DFT results

Q: What does r2SCAN give for a substitutional silicon impurity at the phosphorus site (SiP) in GaFrP (Immm) (doped with 25% silicon)?
A: The DOS within ~0.4 eV of E_F is 0.300 states/eV per atom.

Q: What does PET-OMat-S (machine-learned potential) give for Mn3Si2 (R-3m)?
A: The atomic volume is 13 Å3/atom.